{"compound": "4H-SiC", "system": "Si-site Ni (Ni_Si), polytype 4H, Si h-site, defect charge -1, spin 2S = 3, no carrier-phonon scattering, N_def = 1×10²⁰ cm⁻³, orientational average", "method": "PBEsol (partly with r2SCAN force constants) + T-matrix and Boltzmann transport", "remark": "the same calculation in r2SCAN missed its lab check on dopants that give free carriers; leaves out scattering by the defect's spin or reorientation; from a small supercell, whose images affect the defect strongly", "lattice thermal conductivity κ_L at 300 K in the mass-only approximation for defect scattering [W m⁻¹ K⁻¹]": 265}
{"compound": "GaInZnO4", "space_group": "R3m, #160", "system": "Ga-site Zr (Zr_Ga), ordered approximant, +1 charged defect, excl. free-carrier scattering, directional avg.", "method": "PBEsol (partly with r2SCAN force constants) + T-matrix and Boltzmann transport", "remark": "the same calculation in r2SCAN missed its lab check on dopants that give free carriers; the defect's scattering is probably a little low; the real, disordered material conducts heat much less well", "phonon thermal conductivity at 300 K and a defect density of 1 × 10¹⁷ cm⁻³ [W m⁻¹ K⁻¹]": 23.2, "phonon heat conductivity for 1 × 10¹⁸ defects per cubic centimetre at 300 K [W m⁻¹ K⁻¹]": 23.2, "phonon thermal conductivity at 300 K and a defect density of 1 × 10¹⁹ cm⁻³ [W m⁻¹ K⁻¹]": 23.1, "k_ph (300 K, defect conc. 1e20 cm⁻³) [W m⁻¹ K⁻¹]": 22.0, "k_L (300 K, defect conc. 1e21 cm⁻³) [W m⁻¹ K⁻¹]": 17.0}
{"compound": "zinc-blende InAs", "system": "vacancy on In's site, -3 charge state, 1 × 10²⁰ defects per cm³, excluding phonon scattering by free carriers", "method": "r2SCAN + T-matrix and Boltzmann transport", "remark": "this method missed its lab check on dopants that give free carriers; the defect's scattering is probably a little low; the host's gap nearly or wholly closes in this functional; a lower structure may have been missed; this charge state may not be the stable one", "LTC at 300 K with a 20 nm boundary MFP [W m⁻¹ K⁻¹]": 2.09, "LTC at 300 K with a 100 nm boundary MFP [W m⁻¹ K⁻¹]": 3.41, "LTC at 300 K with a 1000 nm boundary MFP [W m⁻¹ K⁻¹]": 5.54}
{"compound": "wurtzite ZnO", "space_group": "P63mc", "system": "interstitial Li, charge +1, no free-carrier scattering, averaged over directions", "method": "HSE06 (partly with r2SCAN force constants) + T-matrix and Boltzmann transport", "remark": "the same calculation in r2SCAN missed its lab check on dopants that give free carriers; the defect's scattering is probably a little low", "phonon thermal conductivity at 300 K and a defect density of 1 × 10¹⁷ cm⁻³ [W m⁻¹ K⁻¹]": 54.1, "phonon heat conductivity for 1 × 10¹⁸ defects per cubic centimetre at 300 K [W m⁻¹ K⁻¹]": 54.0, "phonon thermal conductivity at 300 K and a defect density of 1 × 10¹⁹ cm⁻³ [W m⁻¹ K⁻¹]": 52.4, "k_ph (300 K, defect conc. 1e20 cm⁻³) [W m⁻¹ K⁻¹]": 42.5, "k_L (300 K, defect conc. 1e21 cm⁻³) [W m⁻¹ K⁻¹]": 21.9}
{"compound": "2H-AlN", "system": "Al-site Ta (Ta_Al), defects of charge +2, no scattering by free electrons or holes, mean over crystal directions", "method": "PBEsol (partly with r2SCAN force constants) + T-matrix and Boltzmann transport", "remark": "the same calculation in r2SCAN missed its lab check on dopants that give free carriers; the defect's scattering is probably a little low", "phonon thermal conductivity at 300 K and a defect density of 1 × 10¹⁷ cm⁻³ [W m⁻¹ K⁻¹]": 310, "phonon heat conductivity for 1 × 10¹⁸ defects per cubic centimetre at 300 K [W m⁻¹ K⁻¹]": 290, "phonon thermal conductivity at 300 K and a defect density of 1 × 10¹⁹ cm⁻³ [W m⁻¹ K⁻¹]": 217, "k_ph (300 K, defect conc. 1e20 cm⁻³) [W m⁻¹ K⁻¹]": 95.0, "k_L (300 K, defect conc. 1e21 cm⁻³) [W m⁻¹ K⁻¹]": 24.0}
{"compound": "cubic BAs", "space_group": "F-43m", "system": "Ga on B's site, neutral", "method": "r2SCAN + T-matrix and Boltzmann transport", "remark": "this method missed its lab check", "phonon thermal conductivity at 300 K and a defect density of 1 × 10¹⁷ cm⁻³ [W m⁻¹ K⁻¹]": 1420, "phonon heat conductivity for 1 × 10¹⁸ defects per cubic centimetre at 300 K [W m⁻¹ K⁻¹]": 1220, "phonon thermal conductivity at 300 K and a defect density of 1 × 10¹⁹ cm⁻³ [W m⁻¹ K⁻¹]": 597, "k_ph (300 K, defect conc. 1e20 cm⁻³) [W m⁻¹ K⁻¹]": 176, "k_L (300 K, defect conc. 1e21 cm⁻³) [W m⁻¹ K⁻¹]": 61.4}
{"compound": "bixbyite In2O3", "system": "In-site Be (Be_In), Be displaced from the C2 In site on relaxation, q = -1, without phonon-carrier scattering, 1×10²⁰ defects/cm³", "method": "PBEsol (partly with r2SCAN force constants) + T-matrix and Boltzmann transport", "remark": "the same calculation in r2SCAN missed its lab check on dopants that give free carriers; the defect's scattering is probably a little low", "κ_lat at 300 K with the defect modeled as a pure force-constant perturbation [W m⁻¹ K⁻¹]": 10.1}
{"compound": "beta-Si3N4", "space_group": "P63/m", "system": "Sb on Si's site, charge +1, no free-carrier scattering, averaged over directions", "method": "PBEsol (partly with r2SCAN force constants) + T-matrix and Boltzmann transport", "remark": "the same calculation in r2SCAN missed its lab check on dopants that give free carriers; the defect's scattering is probably a little low; may not be converged in the phonon mesh; rough, as it's largely extrapolated to long waves; this method makes the pure crystal's conductivity far too high", "k_L (300 K, defect conc. 1e21 cm⁻³) [W m⁻¹ K⁻¹]": 20.3}
{"compound": "α-GaN", "system": "Ga-site As (As_Ga), direction-averaged, q = +2, n_def = 1e20 cm⁻³, carrier-phonon scattering not included", "method": "HSE06 (partly with r2SCAN force constants) + T-matrix and Boltzmann transport", "remark": "the same calculation in r2SCAN missed its lab check on dopants that give free carriers", "lattice thermal conductivity κ_L at 300 K in the mass-only approximation for defect scattering [W m⁻¹ K⁻¹]": 236}
{"compound": "α-Al2O3", "system": "Al-site Gd (Gd_Al), N_defect = 1E+20 cm-3, zero defect charge", "method": "r2SCAN + T-matrix and Boltzmann transport", "remark": "this method missed its lab check; may not be converged in the phonon mesh", "κ_L (⊥ c, 300 K) [W m⁻¹ K⁻¹]": 24.9, "lattice thermal conductivity along the c axis at 300 K [W m⁻¹ K⁻¹]": 25.9}
{"compound": "zinc-blende GaAs", "system": "Ni in an interstitial position (Ni_i), N_defect = 1E+20 cm-3, zero defect charge", "method": "PBEsol (partly with r2SCAN force constants) + T-matrix and Boltzmann transport", "remark": "the same calculation in r2SCAN missed its lab check; rough, as an atom is too loosely held to be harmonic", "LTC at 300 K with the defect modelled as massless and altering only the interatomic force constants [W m⁻¹ K⁻¹]": 24.7}
{"compound": "corundum-type Ga2O3", "system": "Ga-site Mg (Mg_Ga), -1 charge state, 1 × 10²⁰ defects per cm³, excluding phonon scattering by free carriers", "method": "PBEsol (partly with r2SCAN force constants) + T-matrix and Boltzmann transport", "remark": "the same calculation in r2SCAN missed its lab check on dopants that give free carriers; the defect's scattering is probably a little low", "κ_L (⊥ c, 300 K) [W m⁻¹ K⁻¹]": 14.6, "lattice thermal conductivity along the c axis at 300 K [W m⁻¹ K⁻¹]": 15.1}
{"compound": "zinc-blende GaP", "system": "Ga-site Al (Al_Ga), electrically neutral", "method": "PBEsol (partly with r2SCAN force constants) + T-matrix and Boltzmann transport", "remark": "the same calculation in r2SCAN missed its lab check", "phonon thermal conductivity at 300 K and a defect density of 1 × 10¹⁷ cm⁻³ [W m⁻¹ K⁻¹]": 96.9, "phonon heat conductivity for 1 × 10¹⁸ defects per cubic centimetre at 300 K [W m⁻¹ K⁻¹]": 96.5, "phonon thermal conductivity at 300 K and a defect density of 1 × 10¹⁹ cm⁻³ [W m⁻¹ K⁻¹]": 92.8, "k_ph (300 K, defect conc. 1e20 cm⁻³) [W m⁻¹ K⁻¹]": 70.9, "k_L (300 K, defect conc. 1e21 cm⁻³) [W m⁻¹ K⁻¹]": 32.4}
{"compound": "alpha-Ge", "system": "Br substitutional (Br_Ge), +1 charge state, 1 × 10²⁰ defects per cm³, excluding phonon scattering by free carriers", "method": "HSE06 (partly with r2SCAN force constants) + T-matrix and Boltzmann transport", "remark": "the same calculation in r2SCAN missed its lab check on dopants that give free carriers; rough, as its electronic state depends on the k-points; rough, as an atom is too loosely held to be harmonic", "LTC at 300 K with a 20 nm boundary MFP [W m⁻¹ K⁻¹]": 6.40, "LTC at 300 K with a 100 nm boundary MFP [W m⁻¹ K⁻¹]": 10.9, "LTC at 300 K with a 1000 nm boundary MFP [W m⁻¹ K⁻¹]": 16.4}
{"compound": "hexagonal InN", "system": "In-site Sb (Sb_In), direction-averaged, q = +2, n_def = 1e20 cm⁻³, carrier-phonon scattering not included", "method": "HSE06 (partly with r2SCAN force constants) + T-matrix and Boltzmann transport", "remark": "the same calculation in r2SCAN missed its lab check on dopants that give free carriers", "lattice thermal conductivity κ_L at 300 K in the mass-only approximation for defect scattering [W m⁻¹ K⁻¹]": 131}
{"compound": "bromellite (BeO)", "system": "O-site N (N_O), direction-averaged, q = -1, n_def = 1e20 cm⁻³, carrier-phonon scattering not included", "method": "HSE06 (partly with r2SCAN force constants) + T-matrix and Boltzmann transport", "remark": "the same calculation in r2SCAN missed its lab check on dopants that give free carriers; the defect's scattering is probably a little low; the change in the bonds probably reaches beyond the atoms calculated", "κ_lat at 300 K with the defect modeled as a pure force-constant perturbation [W m⁻¹ K⁻¹]": 322}